DFT results

beta-Ta (#136); r2SCAN meta-GGA; phonon-limited resistivity at 300 K along the best direction: 168.66 μΩ cm
Cs₂Tb₆N₂Te₇ (#12); HSE06 hybrid DFT (remark: 4f levels left out); calculated band gap: 1.38 eV
Ti2TaSn (Cmcm); r2SCAN meta-GGA; width of the hyperbolic range of photon energy: 0.00 eV; chroma C*: 4; lightness L*: 76; redness a*: 0.00; yellowness b*: 4; least plasma energy over polarisations: 2.79 eV
ordered Mg₀.₇₅Hg₀.₂₅Te (#121); r²SCAN+rVV10; density: 4.81 g/cm³; energy above competing phases: 10 meV/atom; cohesive energy: 2.81 eV/atom
Nd₂CoS (#166); r2SCAN meta-GGA; shear modulus: 31 GPa; Young's modulus: 80 GPa
Ti₅AlSb₂(3 2 1) (#140); r2SCAN meta-GGA; surface energy: 1.69 J/m2
Zr₃ON (#12), spin-orbit: if heavy; isotropic Eliashberg theory in r²SCAN; superconducting temperature by isotropic Eliashberg theory: 4.4 K
Y₂SbSe (#166); r2SCAN meta-GGA; energy of formation: -1.71 eV/atom
BaAu3Cd2 (Pnma); r2SCAN meta-GGA; density: 10.59 g/cm³; energy above competing phases: 6 meV/atom; cohesive energy: 2.92 eV/atom; states at Fermi level: 0.35 per eV per atom
Ni₂V₈O₁₅ (#15); r²SCAN+U; density: 5.10 g/cm³; energy above competing phases: 19 meV/atom; states at Fermi level: 0.14 per eV per atom
YTaGe (#129); r2SCAN meta-GGA; largest atomic moment: 0.22 μB; magnetisation: 0.12 T; size of the spin polarisation at Fermi level: 31 %; lead of parallel spins over the best other order: 10 meV per magnetic atom
BaZn₂Ge₂ (#139); r2SCAN meta-GGA; bulk modulus: 59 GPa
Ba₂Nb₅O₉ (#123); isotropic Eliashberg theory in r²SCAN; superconducting temperature by isotropic Eliashberg theory: 0.0 K
AuInTe₂ (#121); r²SCAN+rVV10; volume: 33.4 Å³/atom
FeSb₂O₆ (#136); HSE06 hybrid DFT; energy of formation: -1.49 eV/atom
MoIn4 (Im-3m), start: PBEsol; G₀W₀@PBEsol; lifetime of electrons at 2 eV by G0W0 from PBEsol: 14.4 fs; inelastic mean free path of electrons at 2 eV by G0W0 from PBEsol: 6.4 nm; lifetime of holes at 2 eV by G0W0 from PBEsol: 4.4 fs; inelastic mean free path of holes at 2 eV by G0W0 from PBEsol: 3.0 nm; inelastic mean free path of electrons at 5 eV by G0W0 from PBEsol: 2.0 nm